V(NMe2)4 adsorbed on α-cristobalite SiO2(101) with 4.9 single silanols per nm², coverage 0.61 per nm², intact
functional: rev-vdW-DF2//r2SCAN+rVV10
remark: the same calculation in r2SCAN+rVV10 missed its lab check; at best metastable, as a reacted form is lower in r2SCAN+rVV10
adsorption energy (negative if bound): -0.87 eV

hexafluorobutadiene adsorbed on bare anatase TiO2(101), coverage 0.86 per nm², intact
functional: rev-vdW-DF2//r2SCAN+rVV10
remark: not checked against measurements; at best metastable, as a reacted form is lower in r2SCAN+rVV10
adsorption energy (negative if bound): -0.60 eV

MoOCl4 adsorbed on bare Si(100), with buckled dimers (p(2×2)), coverage 0.85 per nm², intact
functional: HSE06-D3//r2SCAN+rVV10
remark: the same calculation in r2SCAN+rVV10 missed its lab check; partly dissociated, with a bond stretched by over 18%; at best metastable, as a reacted form is lower in r2SCAN+rVV10
adsorption energy (negative if bound): -5.45 eV

SiH4 on Mo(110) with 8.0 preadsorbed O atoms per nm², 1.12 nm² cell
functional: rev-vdW-DF2
remark: this method missed its lab check on clean surfaces; the layer rearranges into a higher form than its reference, and a lower one may exist; an adsorbed state may be short-lived; it may split as it lands
adsorption energy (negative if bound): -1.96 eV
change in adsorption energy from the clean surface (positive if weaker): 0.49 eV

SiCl3CH3* on Co/Si-terminated CoSi(100)
functional: r2SCAN+rVV10//rev-vdW-DF2
remark: the same calculation in rev-vdW-DF2 missed its lab check; an adsorbed state has a lower form, perhaps behind a barrier; the slab's lower magnetic state isn't used
adsorption energy (negative if bound): -0.80 eV
formation energy (against CH4(g), SiH4(g), HCl(g) and H2(g)): -3.29 eV

CF2 on fluorinated β-phase Ga2O3(010) with terminal and bridging F densities of 2.9 and 8.7 nm⁻², coverage 0.73 per nm², intact
functional: r2SCAN+rVV10 in VASP
remark: not checked against measurements; the surface is metastable, as it has a lower form; a bond of the surface opens
adsorption energy (negative if bound): -1.92 eV

H2O on β-Si3N4(0001) with 6.0 F and 6.0 NH per nm², coverage 0.67 per nm², intact
functional: rev-vdW-DF2//r2SCAN+rVV10
remark: not checked against measurements
adsorption energy (negative if bound): -0.38 eV

F(ads) on bare RuO2(110), atomic adsorption, coverage 0.85 per nm²
functional: r2SCAN+rVV10
remark: this method missed its lab check; the slab's magnetism is unchecked; the slab's magnetism is probably much exaggerated
adsorption energy (negative if bound): -4.04 eV
adsorption energy (against half a free F2 molecule): -3.18 eV

TiBr4/(2×2)-O/Ir(111) with a quarter monolayer of fcc-site O, coverage 0.98 per nm², intact
functional: rev-vdW-DF2
remark: not checked against measurements; at best metastable, as a reacted form is lower in r2SCAN+rVV10; a bond of the surface opens
adsorption energy (negative if bound): -2.67 eV

GaMe3 adsorbed on amorphous HfO2 with 6.7 OH per nm², coverage 0.84 per nm², intact
functional: rev-vdW-DF2//r2SCAN+rVV10
remark: not checked against measurements; one small patch, and a learned potential made the glass
adsorption energy (negative if bound): -0.88 eV

NH3 adsorbed on hydroxylated monoclinic ZrO2(001), with 7.5 bridging OH per nm², coverage 0.93 per nm², intact
functional: HSE06-D3//r2SCAN+rVV10
remark: not checked against measurements
adsorption energy (negative if bound): -1.06 eV

H2O2 adsorbed on the hydroxylated (0001) surface of α-Al2O3, with 15.3 bridging OH groups per nm², coverage 0.73 per nm², intact
functional: rev-vdW-DF2//r2SCAN+rVV10
remark: not checked against measurements
adsorption energy (negative if bound): -0.76 eV

Co(EtCp)2 adsorbed on Al/Co-terminated CoAl(110) precovered with 1.9 CH3CH(CH2)CH3 per nm², 1.6 nm² cell
functional: optB88-vdW//rev-vdW-DF2
remark: the same calculation in rev-vdW-DF2 missed its lab check on clean surfaces; the program warned about an electronic state
adsorption energy (negative if bound): -1.61 eV
change in adsorption energy from the clean surface (positive if weaker): 0.04 eV

Ti(OtBu)4 adsorbed on bare C54-TiSi2(001), coverage 0.64 per nm², intact
functional: rev-vdW-DF2
remark: not checked against measurements; partly dissociated, with a bond stretched by over 18%; the thin slab distorts; the surface is metastable, as it has a lower form
adsorption energy (negative if bound): -2.91 eV

RuCpEt(CO)2 adsorbed on Ru(0001), with a full layer of H in fcc hollows, coverage 0.99 per nm², intact
functional: rev-vdW-DF2
remark: not checked against measurements
adsorption energy (negative if bound): -0.60 eV

surface-bound CH3C(CH2)OH on silicon-terminated CoSi2(111)
functional: r2SCAN+rVV10//rev-vdW-DF2
remark: the same calculation in rev-vdW-DF2 missed its lab check
adsorption energy (negative if bound): -0.98 eV
formation energy (against CH4(g), H2O(g) and H2(g)): 2.74 eV